Calculated properties

| formula | case | functional | remark | result |
|---|---|---|---|---|
| reaction Ru(C2H5)Cp(CO)2* → RuCp(CO)2* + C2H5* on Ru(10-11) | - | RPBE//rev-vdW-DF2 | - | transition-state energy relative to the gas-phase reactant -0.02 eV |
| Na-doped ZnSe (F-43m, 6.9×10²⁰ cm⁻³, 3.12% of Zn sites substituted) | neutral dopants arranged periodically, fixed undoped r2SCAN cell, without spin-orbit interaction | r²SCAN | not checked against measurements | rigid-band EV − EF of the undoped host at the same hole density 0.143 eV; density of states at EF with the host bands unperturbed and EF shifted to give the same hole concentration 7.3e+21 per eV per cm³ |
| amorphous Si3N4 terminated with 4.3 F and 4.3 NH per nm² | intact adsorbed WF6, coverage 0.86 × 10¹⁴ cm⁻² | r2SCAN on r2SCAN+rVV10 geometries | one small patch, and a learned potential made the glass; the surface is metastable, as it has a lower form; at best metastable, as a reacted form is lower | ΔVL on adsorption with respect to the adsorbate-free substrate 1.10 eV |
| HNMe2 adsorbed on bare amorphous HfO2 | adsorbed without dissociation, 0.84/nm² | RPBE-D3//r2SCAN+rVV10 | not checked against measurements; one small patch, and a learned potential made the glass | binding energy to the surface (negative if bound) -1.75 eV |
| dissociation of adsorbed CO into C and O adatoms on Mo(110) with 6.2 preadsorbed Br atoms per nm² | A = 1.12 nm² | optB88-vdW//rev-vdW-DF2 | not checked against measurements | ΔEr (each adsorbed species calculated separately) -1.40 eV |
| Ge_3≡Ge• + SH near the HfO2/Ge(001) interface | bottom interface Ge(001)/HfO2, no. 2, 0.6 Å on the Ge side | HSE06 | one site in one model; the passivant also bonds to other atoms; its depth differs with its charge | total spin magnetisation in charge state 0 0.00 Bohr magnetons |
| In-Ga-Zn oxide (amorphous, 2:3:1 metal atomic ratio) | O atom (bonded to 2 In and 1 Zn; 3.97 Å from the defect) at an O vacancy holding two H (charge +2; as one H on metal and a hydroxyl; the missing O was bonded to 1 In and 2 Ga; nearest metals Ga at 1.9 Å, In at 1.9 Å, Ga at 3.1 Å, Ga at 3.2 Å and Ga at 3.6 Å) | r²SCAN | such values missed their lab check; a learned potential made the glass; includes a lasting rearrangement of the glass | ¹⁷O C_Q 4.88 MHz; η (EFG) 0.71 |
| Si3H8 on Ni-terminated δ-Ni2Si(100) (b < a < c setting) with 2.9 PF3 nm⁻² preadsorbed | A = 1.05 nm² | rev-vdW-DF2 | the layer rearranges into a higher form than its reference, and a lower one may exist; an adsorbate has partly split; it may split as it lands | shortest Si-Ni distance (adsorbate Si, surface Ni) 2.29 Å; shortest Si_ads–Si_surf distance 2.88 Å; shortest H-Ni distance (adsorbate H, surface Ni) 1.56 Å; longest Si–H bond in the adsorbed species 1.74 Å; maximum Si-Si bond length within the adsorbate 2.85 Å |
| clean Ti(0001) | ordered monolayer of the phosphonic acid C12H27O3P (R-PO(OH)2 → RPO3H* + ½ H2, R = dodecyl), molecular coverage 3.37 nm⁻², 1 per periodic cell | rev-vdW-DF2 | not checked against measurements; r2SCAN+rVV10's magnetism here may be an artefact; without spin, though the layer may be magnetic | grafting energy per molecule from the vapour onto the ungrafted surface (favourable when negative) -4.80 eV; SAM formation energy per area vs the unfunctionalized surface and gas-phase precursor (favorable when negative) -16.2 eV/nm² |
| N vacancy near the interface of Si3N4 on polar Al0.25Ga0.75N surfaces | 5.9 Å inside Al0.25Ga0.75N from its N-polar (000-1) interface with Si3N4 (interface 2), bonded to 2 Al and 2 Ga | HISS | one site in one model; the same calculation in HSE06 missed its lab check | spacing of the (q/q−1) and (q+1/q) charge transition levels, U_eff = ε(q/q−1) − ε(q+1/q), at q = 0 0.09 eV |
| *CH3NH → *CH3 + *NH on the Al-terminated (10-11) facet of Ni2Al3 | - | harmonic transition-state theory on optB88-vdW//rev-vdW-DF2 | the same calculation in rev-vdW-DF2 missed its lab check on barriers | log10 of the forward rate constant in s⁻¹ at 200 °C -7.8; log10 of the forward rate constant in s⁻¹ at 300 °C -4.0; log10 of the forward rate constant in s⁻¹ at 400 °C -1.3; base-10 logarithm of the per-site reverse rate constant in s⁻¹ at 300 °C and unit coverages -13.1 |
| hydroxylated monoclinic ZrO2(-111) surface (4.5 bridging OH/nm²) | C atom (bonded to 3 H and C; one of 2 alike) of intact adsorbed acetylacetone (enol), coverage 0.75 × 10¹⁴ cm⁻² | HSE06 ΔSCF on r2SCAN+rVV10 geometries | not checked against measurements; at best metastable, as a reacted form is lower; a bond of the surface opens | carbon 1s core-level shift relative to C bonded to 3 H and C in acetylacetone vapour, averaged over 2 such atoms -1.30 eV |